Simulation summary

According to PBE0-D3(BJ), gaseous BH3(PH3) has a permanent electric dipole moment of 3.94 D, an orbital energy of the HOMO of -8.63 eV, a calculated HOMO/LUMO gap, ΔE$_{H}$-L of 8.11 eV, an E$_{ZPVE}$ of 148.6 kJ mol⁻¹, a S°(298 K) of 259 J/(mol K) and a harmonic vibrational frequency of the most intense IR band of 2544 1/cm.

According to DD-r²SCAN, a H interstitial adjacent to a H interstitial in m-HfO$_{2}$ (μ$_{tot}$(q = -1) = 1 μB, μ$_{tot}$(q = -2) = 0 μB, q = -1 in a metastable atomic configuration) (remark: one charge is never the lowest (negative U); it has rearranged away from the named sites; the pair isn't bound at some charges) has a trap level E$_{t}$ − E$_{v}$ (2-/-) of 3.32 eV and a trap depth E$_{c}$ − E$_{t}$ (2-/-) of 3.26 eV.

According to PBEsol on rescaled r²SCAN geometries, a suspended 0.95 nm diameter [110]-oriented nanowire of molybdenum silicide (MoSi$_{2}$) (I4/mmm) (Mo$_{8}$Si$_{16}$ per period, 24 atoms in total) (remark: partly reconstructed from the ideal cut; functionals differ widely on its moments) has a maximum atomic magnetic moment of 0.00 Bohr magnetons.

According to B3LYP-D4/C-PCM, the intermediate in the aqueous cleavage of the Si-N bond of Si(NHSiH3)2(OH)-NHSiH3 (a cluster model of silicon nitride) by F⁻ with NH4⁺ (3 further explicit waters, etchant at 1 mol/L, its parts already together, associative path; at this point: adduct) has a Si–N distance to the leaving group of 2.022 Å, a Si-F bond length (entering group) of 1.737 Å and an angle between the newly formed bond and the leaving-group bond of 179 °.

At the r²SCAN+rVV10//rev-vdW-DF2 level, dissociation of adsorbed C$_{2}$H$_{2}$ into 2 adsorbed CH on Co(0001) (remark: not checked against measurements) shows a reaction energy for separately adsorbed reactants and products of 1.15 eV.

At the optB88-vdW//r²SCAN+rVV10 level, the reaction O-H* + HfCl4 → O-HfCl3* + HCl at a full inhibitor layer of (dimethylamino)trimethylsilane (bound by SiMe3(NMe2) + H* → SiC3H9* + C2H7N; 3.9 per nm²) on amorphous Ta2O5 with 4.7 OH per nm² (1.27 nm² cell) (remark: not checked against measurements; a higher saddle may lie on the way; an unconfirmed saddle; one patch of a glass that a learned potential made; the slab has a lower form) shows an apparent activation energy relative to the separated reactants of 2.52 eV, an E$_{a}$ from the adsorbed state of 3.12 eV and a shift of the transition-state energy by the inhibitor, inhibited less uninhibited surface, each at its best site of 3.85 eV.

According to r2SCAN meta-GGA, Tc at the Si position in beta-N$_{4}$Si$_{3}$ (P6$_{3}$/m) (lowest-energy structure taken separately for each charge) (remark: the supercell may bias an open shell's anisotropy; not checked against measurements) has a lowest principal value of the elastic dipole tensor for q = +1, E$_{F}$ = E$_{VBM}$ (positive = expansive) of 5.8 eV, a middle principal elastic dipole moment at charge +1, Fermi level at VBM (sign convention: positive expands the crystal) of 13.5 eV and a highest elastic dipole principal value for the defect with charge +1, Fermi level at the top of the valence band (expansion positive) of 14.1 eV.

At the ωB97M-V/C-PCM//B3LYP-D4 level, Si-Ge bond breaking by F⁻(aq) in SiGe modeled as a Si(SiH$_{3}$)$_{2}$(OH)-GeH$_{3}$ cluster (3 added explicit waters, c(etchant) = 1 mol/L, along the associative path) (remark: this method missed its lab check; rough, as its top isn't a saddle; a lower path may exist; ωB97M-V's barriers for Ge and SiGe are far above those from measured etch rates) shows a free energy of activation ΔG$_{act}$ (25 °C, max. rise from reactants or any prior minimum) of 52.9 kJ mol⁻¹ and a log10(k$_{Eyring}$/s⁻¹) per bond at 25 °C with 1 mol/L etchant of 3.5.